First-principles data

a-InGaZnO (In:Ga:Zn = 4:2:3), H atom (of a hydroxyl; nearest O at 0.971 and 1.96 Å; its O has In at 2.08 Å (which has 6 O), In at 2.20 Å (5 O)) at interstitial H (charge +1; as a hydroxyl; nearest metals Ga at 2.4 Å, Zn at 2.5 Å, In at 2.5 Å, Zn at 2.7 Å and In at 2.7 Å) by HSE06 on r2SCAN geometries (remark: such values missed their lab check, which had only other elements; a learned potential made the glass) -> C_Q(²H) 0.273 MHz, ηQ 0.07
a-InGaZnO (In:Ga:Zn = 3:1:2), H atom (neighbours Ga at 1.68 Å (which has 4 O), In at 1.90 Å (5 O), Zn at 2.16 Å (4 O); nearest O at 2.41 and 2.44 Å) at interstitial H (charge -1; as H on metal; nearest metals Ga at 1.7 Å, In at 1.9 Å, Zn at 2.2 Å, Ga at 3.0 Å and In at 3.4 Å) by HSE06 on r2SCAN geometries (remark: such values missed their lab check, which had only other elements; a learned potential made the glass; the structure isn't a minimum in HSE06; usually not the lowest form at this charge) -> C_Q(²H) 0.079 MHz, ηQ 0.28
amorphous Ga-Zn oxide (Ga:Zn = 2:1), H atom (of a hydroxyl; nearest O at 0.974 and 2.04 Å; its O has Ga at 1.98 Å (which has 4 O), Zn at 2.04 Å (4 O), Zn at 2.05 Å (4 O)) at an O vacancy holding two H (charge +2; as one H on metal and a hydroxyl; the missing O was bonded to 3 Ga; nearest metals Ga at 1.6 Å, Ga at 2.0 Å, Ga at 2.3 Å, Zn at 3.1 Å and Ga at 3.2 Å) by HSE06 on r2SCAN geometries (remark: such values missed their lab check, which had only other elements; a learned potential made the glass) -> C_Q(²H) 0.272 MHz, ηQ 0.03
am-InGaZnO4, H atom (of a hydroxyl; nearest O at 0.976 and 1.93 Å; its O has Zn at 2.00 Å (which has 4 O), In at 2.17 Å (3 O)) at interstitial H (charge -1; as a hydroxyl; nearest metals In at 2.6 Å, Zn at 2.6 Å, Ga at 2.7 Å, Ga at 2.8 Å and In at 3.0 Å) by r²SCAN (remark: such values missed their lab check, which had only other elements; a learned potential made the glass; metals trap two of the electrons, and in HSE06 such forms are almost never as stable as charge +1; includes a lasting rearrangement of the glass) -> C_Q(²H) 0.260 MHz, ηQ 0.08
a-In-Zn-O (cation ratio In:Zn = 1:5), H atom (neighbours Zn at 1.70 Å (which has 3 O), In at 1.98 Å (4 O); nearest O at 2.54 and 2.55 Å) at an O vacancy holding one H (charge +1; as H on metal; the missing O was bonded to 1 In and 4 Zn; nearest metals Zn at 1.8 Å, Zn at 2.2 Å, In at 2.2 Å, Zn at 2.6 Å and Zn at 2.7 Å) by LAK on r2SCAN geometries (remark: such values missed their lab check, which had only other elements; a learned potential made the glass) -> C_Q(²H) 0.061 MHz, ηQ 0.13
a-InGaZnO (In:Ga:Zn = 5:1:3), H atom (of a hydroxyl; nearest O at 0.969 and 2.45 Å; its O has Zn at 2.25 Å (which has 5 O), In at 2.33 Å (6 O), In at 2.48 Å (5 O)) at interstitial H (charge +1; as a hydroxyl; nearest metals Zn at 2.6 Å, In at 2.8 Å, Zn at 2.8 Å, In at 2.9 Å and Ga at 3.0 Å) by LAK on r2SCAN geometries (remark: such values missed their lab check, which had only other elements; a learned potential made the glass; includes a lasting rearrangement of the glass) -> C_Q(²H) 0.299 MHz, ηQ 0.02
a-Ga-Zn-O (cation ratio Ga:Zn = 1:1), H atom (of a hydroxyl; nearest O at 0.970 and 2.48 Å; its O has Zn at 1.95 Å (which has 4 O), Zn at 1.95 Å (4 O), Zn at 2.35 Å (4 O)) at interstitial H (charge +1; as a hydroxyl; nearest metals Zn at 2.3 Å, Zn at 2.4 Å, Zn at 2.5 Å, Zn at 2.8 Å and Zn at 3.2 Å) by LAK on r2SCAN geometries (remark: such values missed their lab check, which had only other elements; a learned potential made the glass) -> C_Q(²H) 0.287 MHz, ηQ 0.04
a-InGaZnO (In:Ga:Zn = 3:2:1), H atom (neighbours Ga at 1.70 Å (which has 4 O), In at 1.79 Å (5 O); nearest O at 2.39 and 2.43 Å) at an O vacancy holding one H (charge -1; as H on metal; the missing O was bonded to 2 In and 2 Ga; nearest metals In at 2.0 Å, In at 2.3 Å, Ga at 2.3 Å, Ga at 2.3 Å and In at 2.9 Å) by r²SCAN (remark: such values missed their lab check, which had only other elements; a learned potential made the glass; it may ionize in a larger cell; metals trap two of the electrons, and in HSE06 such forms are almost never as stable as charge +1) -> C_Q(²H) 0.086 MHz, ηQ 0.18
a-InGaZnO (In:Ga:Zn = 3:1:1), H atom (neighbours In at 1.91 Å (which has 4 O), In at 1.92 Å (5 O); nearest O at 2.32 and 2.56 Å) at interstitial H (charge -1; as H on metal; nearest metals In at 1.9 Å, In at 1.9 Å, Ga at 2.7 Å, Zn at 3.0 Å and Zn at 3.0 Å) by LAK on r2SCAN geometries (remark: such values missed their lab check, which had only other elements; a learned potential made the glass; usually not the lowest form at this charge; includes a lasting rearrangement of the glass) -> C_Q(²H) 0.036 MHz, ηQ 0.81
a-InGaZnO (In:Ga:Zn = 2:1:2), H atom (neighbours Zn at 1.61 Å (which has 3 O), In at 2.17 Å (5 O); nearest O at 2.56 and 2.88 Å) at an O vacancy holding two H (charge +2; as one H on metal and a hydroxyl; the missing O was bonded to 2 In, 1 Ga and 1 Zn; nearest metals Zn at 1.9 Å, In at 2.2 Å, Ga at 2.4 Å, In at 2.6 Å and Zn at 3.2 Å) by LAK on r2SCAN geometries (remark: such values missed their lab check, which had only other elements; a learned potential made the glass) -> C_Q(²H) 0.065 MHz, ηQ 0.10
a-InGaZnO (In:Ga:Zn = 2:2:1), H atom (neighbours In at 1.98 Å (which has 4 O), Ga at 2.11 Å (4 O), In at 2.17 Å (6 O); nearest O at 2.36 and 2.41 Å) at interstitial H (charge -1; as H on metal; nearest metals In at 2.0 Å, Ga at 2.1 Å, In at 2.2 Å, Ga at 2.6 Å and Ga at 3.0 Å) by HSE06 on r2SCAN geometries (remark: such values missed their lab check, which had only other elements; a learned potential made the glass; usually not the lowest form at this charge; the sign means little, as η is near 1) -> C_Q(²H) 0.015 MHz, ηQ 0.89
a-InGaZnO (In:Ga:Zn = 2:1:3), H atom (neighbours In at 1.75 Å (which has 4 O); nearest O at 2.44 and 2.63 Å) at interstitial H (charge -1; as H on metal; nearest metals In at 1.8 Å, In at 2.5 Å, In at 2.9 Å, In at 3.2 Å and Zn at 3.3 Å) by LAK on r2SCAN geometries (remark: such values missed their lab check, which had only other elements; a learned potential made the glass; usually not the lowest form at this charge) -> C_Q(²H) 0.059 MHz, ηQ 0.04
a-In-Zn-O (cation ratio In:Zn = 1:3), H atom (of a hydroxyl; nearest O at 0.989 and 2.51 Å; its O has Zn at 2.05 Å (which has 4 O), In at 2.21 Å (6 O), Zn at 2.25 Å (5 O)) at interstitial H (charge -1; as a hydroxyl; nearest metals Zn at 2.0 Å, Zn at 2.2 Å, Zn at 2.6 Å, In at 2.6 Å and Zn at 2.7 Å) by LAK on r2SCAN geometries (remark: such values missed their lab check, which had only other elements; a learned potential made the glass; it may ionize in a larger cell; metals trap two of the electrons, and in HSE06 such forms are almost never as stable as charge +1) -> C_Q(²H) 0.228 MHz, ηQ 0.07
a-In-Ga-O (cation ratio In:Ga = 1:2), H atom (neighbours Ga at 1.67 Å (which has 4 O), Ga at 1.83 Å (5 O); nearest O at 2.29 and 2.42 Å; H at 2.23 Å) at an O vacancy holding two H (charge 0; as two H on metals; the missing O was bonded to 4 Ga; nearest metals Ga at 1.6 Å, Ga at 2.1 Å, Ga at 2.3 Å, Ga at 2.3 Å and Ga at 3.2 Å) by r²SCAN (remark: such values missed their lab check, which had only other elements; a learned potential made the glass) -> C_Q(²H) 0.074 MHz, ηQ 0.08
a-In-Ga-O (cation ratio In:Ga = 1:1), H atom (neighbours Ga at 1.65 Å (which has 4 O), In at 2.30 Å (6 O); nearest O at 2.25 and 2.37 Å) at interstitial H (charge -1; as H on metal; nearest metals Ga at 1.7 Å, Ga at 2.2 Å, In at 2.3 Å, In at 2.9 Å and Ga at 3.1 Å) by HSE06 on r2SCAN geometries (remark: such values missed their lab check, which had only other elements; a learned potential made the glass; usually not the lowest form at this charge; includes a lasting rearrangement of the glass) -> C_Q(²H) 0.058 MHz, ηQ 0.29
a-InGaZnO (In:Ga:Zn = 10:1:1), H atom (neighbours In at 1.94 Å (which has 5 O), In at 1.95 Å (5 O); nearest O at 2.54 and 2.61 Å) at an O vacancy holding two H (charge 0; as two H on metals; the missing O was bonded to 3 In and 1 Zn; nearest metals In at 2.1 Å, In at 2.2 Å, Zn at 2.3 Å, In at 3.1 Å and In at 3.2 Å) by LAK on r2SCAN geometries (remark: such values missed their lab check, which had only other elements; a learned potential made the glass) -> C_Q(²H) 0.038 MHz, ηQ 0.71
a-InGaZnO (In:Ga:Zn = 1:1:2), H atom (neighbours Ga at 1.56 Å (which has 3 O), Zn at 1.93 Å (4 O); nearest O at 2.23 and 2.34 Å) at interstitial H (charge -1; as H on metal; nearest metals Ga at 1.6 Å, Zn at 1.9 Å, Zn at 2.3 Å, In at 3.0 Å and Zn at 3.2 Å) by HSE06 on r2SCAN geometries (remark: such values missed their lab check, which had only other elements; a learned potential made the glass; usually not the lowest form at this charge; includes a lasting rearrangement of the glass) -> C_Q(²H) 0.087 MHz, ηQ 0.07
a-In-Zn-O (cation ratio In:Zn = 2:1), H atom (neighbours In at 1.75 Å (which has 4 O), In at 1.92 Å (5 O); nearest O at 2.40 and 2.50 Å) at interstitial H (charge -1; as H on metal; nearest metals In at 1.8 Å, In at 1.9 Å, Zn at 2.9 Å, In at 3.0 Å and Zn at 3.4 Å) by HSE06 on r2SCAN geometries (remark: such values missed their lab check, which had only other elements; a learned potential made the glass; usually not the lowest form at this charge) -> C_Q(²H) 0.085 MHz, ηQ 0.12
a-InGaZnO (In:Ga:Zn = 1:1:4), H atom (neighbours Ga at 1.65 Å (which has 3 O), Zn at 1.74 Å (3 O); nearest O at 2.67 and 2.72 Å) at an O vacancy holding one H (charge -1; as H on metal; the missing O was bonded to 1 Ga and 2 Zn; nearest metals Ga at 1.9 Å, Zn at 2.0 Å, Zn at 2.5 Å, Zn at 3.5 Å and Zn at 3.6 Å) by r²SCAN (remark: such values missed their lab check, which had only other elements; a learned potential made the glass; metals trap two of the electrons, and in HSE06 such forms are almost never as stable as charge +1; includes a lasting rearrangement of the glass) -> C_Q(²H) 0.060 MHz, ηQ 0.53
a-InGaZnO (In:Ga:Zn = 2:1:1), H atom (of a hydroxyl; nearest O at 0.987 and 1.78 Å; its O has Zn at 1.97 Å (which has 4 O), In at 2.23 Å (6 O), In at 2.30 Å (5 O)) at interstitial H (charge -1; as a hydroxyl; nearest metals Zn at 2.5 Å, Ga at 2.8 Å, In at 2.8 Å, In at 3.0 Å and In at 3.0 Å) by HSE06 on r2SCAN geometries (remark: such values missed their lab check, which had only other elements; a learned potential made the glass; it may ionize in a larger cell; metals trap two of the electrons, and in HSE06 such forms are almost never as stable as charge +1) -> C_Q(²H) 0.229 MHz, ηQ 0.01
a-InGaZnO (In:Ga:Zn = 1:4:1), H atom (neighbours Ga at 1.55 Å (which has 3 O); nearest O at 2.64 and 2.72 Å) at interstitial H (charge -1; as H on metal; nearest metals Ga at 1.6 Å, Ga at 2.9 Å, Ga at 3.1 Å, In at 3.2 Å and In at 3.2 Å) by r²SCAN (remark: such values missed their lab check, which had only other elements; a learned potential made the glass; usually not the lowest form at this charge; includes a lasting rearrangement of the glass) -> C_Q(²H) 0.077 MHz, ηQ 0.02
a-InGaZnO (In:Ga:Zn = 1:3:2), H atom (of a hydroxyl; nearest O at 0.984 and 1.89 Å; its O has Zn at 1.97 Å (which has 4 O), In at 2.11 Å (6 O)) at interstitial H (charge +1; as a hydroxyl; nearest metals Zn at 2.5 Å, In at 2.7 Å, Zn at 2.8 Å, Ga at 3.0 Å and Zn at 3.0 Å) by HSE06 on r2SCAN geometries (remark: such values missed their lab check, which had only other elements; a learned potential made the glass) -> C_Q(²H) 0.237 MHz, ηQ 0.07
a-InGaZnO (In:Ga:Zn = 4:1:1), H atom (of a hydroxyl; nearest O at 0.969 and 2.06 Å; its O has Ga at 1.91 Å (which has 4 O), In at 2.24 Å (6 O)) at interstitial H (charge -1; as a hydroxyl; nearest metals Ga at 2.4 Å, In at 2.6 Å, In at 2.7 Å, In at 2.8 Å and In at 3.2 Å) by HSE06 on r2SCAN geometries (remark: such values missed their lab check, which had only other elements; a learned potential made the glass; metals trap two of the electrons, and in HSE06 such forms are almost never as stable as charge +1; includes a lasting rearrangement of the glass) -> C_Q(²H) 0.287 MHz, ηQ 0.05
a-Ga-Zn-O (cation ratio Ga:Zn = 5:1), H atom (neighbours Ga at 1.62 Å (which has 3 O), Ga at 1.67 Å (3 O); nearest O at 2.57 and 2.63 Å) at an O vacancy holding one H (charge +1; as H on metal; the missing O was bonded to 3 Ga; nearest metals Ga at 1.7 Å, Ga at 1.8 Å, Ga at 2.2 Å, Ga at 3.5 Å and Ga at 3.5 Å) by LAK on r2SCAN geometries (remark: such values missed their lab check, which had only other elements; a learned potential made the glass) -> C_Q(²H) 0.110 MHz, ηQ 0.11